Computed values

trigonal VWTaC3 (P3m1, trigonal), (11-20) facet, 7.6 Å film
functional: PET-OMAD-S (machine-learned potential)
surface energy: 3.0 J/m²

orthorhombic GaAl4AsSb4 (Imm2, orthorhombic), (100) facet, 4.3 Å film
functional: r2SCAN
surface energy: 0.5 J/m²

tetragonal KIn2ClBr2 (I4/mmm, tetragonal), neutral Br-site vacancy, 30-atom cell, from the pure elements
functional: r2SCAN
formation energy: 3.0 eV

monoclinic Fe3Pt5CoNi (Pm, monoclinic)
functional: r2SCAN
density: 15.30 g/cm³
mean distance to the nearest neighbour: 2.650 Å
lattice constant a: 6.069 Å
lattice constant b: 3.687 Å
lattice constant c: 6.114 Å
β of the conventional cell: 90.22 °

tetragonal Ti3Mo2Al (P4/mmm, tetragonal)
functional: HSE06
density of states within about 0.4 eV of the Fermi level: 0.760 states/eV per atom

triclinic TiAlV2C4 (P-1, triclinic)
functional: HSE06
density of states within about 0.4 eV of the Fermi level: 0.238 states/eV per atom

orthorhombic Ti2V2GaS8 (Imm2, orthorhombic), (110) facet, 14.5 Å film
functional: HISS
remark: doubtful
calculated band gap: 1.1 eV

rhombohedral CoPt3 (R-3m, rhombohedral), (11-20) facet, 5.4 Å film
functional: PBEsol
density of states within about 0.2 eV of the Fermi level: 1.414 states/eV per atom
spin polarisation near the Fermi level: -18.41 %
largest spin moment on one atom: 2.124 μB

tetragonal Sc5Co4Cu (P4/mmm, tetragonal), (110) facet, 4.3 Å film
functional: r2SCAN+rVV10
density of states within about 0.2 eV of the Fermi level: 1.041 states/eV per atom

orthorhombic Sr2Ga3 (Cmcm, orthorhombic)
functional: HSE06
volume: 28 Å³ per atom

Y3ScAg2 (P4/mmm), (110) surface, 10.1 Å film
functional: HSE06
calculated band gap: 0.0 eV

Cd5STeSe3 (Cm)
functional: r2SCAN
remark: doubtful: the cell and its end members may not have kept one structure
energy of mixing from Cd5SSe4 and Cd5STe4 in the I4/m structure: 12.91 meV/atom

hexagonal MgCuP (P63mc, hexagonal)
functional: HSE06
calculated band gap: 1.0 eV

Hf2TiS6, neutral S-site vacancy in a sheet, 36-atom cell
functional: HSE06
calculated gap between filled and empty levels: 1.094 eV
net spin moment of the cell: 2 μB
largest spin moment on one atom: 0.764 μB

orthorhombic CdZn3Se2Te2 (Pmm2, orthorhombic)
functional: DD-r2SCANH
calculated widest gap near the Fermi level: 1.958 eV
calculated gap between filled and empty levels: 1.958 eV

tetragonal Zr2AuAg (P4mm, tetragonal), (110) facet, 4.9 Å film
functional: optB88-vdW
calculated band gap: 0.0 eV

orthorhombic MgRuSi4 (Fmmm, orthorhombic), neutral Mg-site vacancy, 24-atom cell
functional: r2SCAN
mean outward shift of the defect site's first shell of neighbours: -0.127 Å
largest shift of a host atom: 0.168 Å

trigonal MoN (P3m1, trigonal), Sb incorporated on the Mo sublattice, 1 in 18
functional: r2SCAN+SOC
substitution energy: 4.3 eV

MgYSc4Se8 (R3m), S substituting for Se (next to 1 Mg and 3 Sc), 1 in 16
functional: LDA
remark: doubtful: it includes the strain energy of another functional's geometry
substitution energy: -0.6 eV

Pt4Pd3 (Immm), (010) surface, 7.8 Å film
functional: LDA
calculated band gap: 0.0 eV

BaAgSb, film, in (100) orientation,, about 7 Å thick (on the ordered crystal's own axes), with Cu for the outermost Ag
functional: PBEsol
work function: 3.3 eV

rhombohedral Sr2ScRuO6 (R-3, rhombohedral), N incorporated on the O sublattice, 1 in 18
functional: r2SCAN
remark: not the ground state; doubtful: two programs disagree under PBEsol
substitution energy: 4.2 eV

Sc5Rh4Sn (P4/mmm), neutral Sn-on-Rh antisite (site 2 of 2), 40-atom cell, from the pure elements
functional: PET-MAD-S 1.6 (machine-learned potential)
formation energy: 1.4 eV

hexagonal Mn3Sn
functional: PBEsol+DMFT
largest lasting moment of a d shell in the paramagnet: 3.481 μB
largest instantaneous moment of a d shell: 3.640 μB

La2AsSb (R-3m), Sn substituting for Sb, 1 in 7
functional: PBEsol
density of states within about 0.4 eV of the Fermi level: 0.344 states/eV per atom

trigonal PtNi5 (P-3m1, trigonal), (10-10) facet, 6.6 Å film
functional: r2SCAN
mean distance to the nearest neighbour: 2.414 Å
distance between the film's outermost nuclei: 5.573 Å
shortest distance between two atoms: 2.378 Å

tetragonal NiAgCu2 (I4/mmm, tetragonal), (100) facet, 3.7 Å film
functional: LDA
density of states within about 0.2 eV of the Fermi level: 0.567 states/eV per atom

VWGe4 (C2/m), (110) surface, 9.1 Å film
functional: LDA
work function: 5.0 eV

tetragonal RbLaSiC4N8 (I-4, tetragonal), neutral C-site vacancy, 30-atom cell, from the pure elements
functional: MACE-MPA-0 (machine-learned potential)
formation energy: 2.1 eV

In3Ga3SSe5, Zn incorporated on the Ga sublattice (next to 1 In, 2 S and 1 Se) in a sheet, 1 in 9
functional: HSE12
calculated widest gap near the Fermi level: 1.464 eV
calculated gap between filled and empty levels: 1.093 eV
net spin moment of the cell: 1 μB
largest spin moment on one atom: 0.211 μB

orthorhombic Cu2SiSe3 (Imm2, orthorhombic), As incorporated on the Se sublattice (next to 3 Cu and 1 Si), 1 in 15
functional: r2SCAN
density of states within about 0.4 eV of the Fermi level: 0.189 states/eV per atom

monoclinic Li2NiO3 (C2/m, monoclinic), (010) facet, 4.2 Å film
functional: PBEsol+DMFT
largest lasting moment of a d shell in the paramagnet: 0.746 μB
largest instantaneous moment of a d shell: 1.404 μB
mass enhancement of the quasiparticles: 1.900